Computed values

(110)-oriented orthorhombic S2SnSr surface (#31), 11.7 Å film
functional: HSE12
computed minimum direct band gap: 1.083 eV

(100)-oriented orthorhombic F2IKO2 surface (#29), 12.4 Å film
functional: DFT-PBEsol
computed minimum direct band gap: 3.926 eV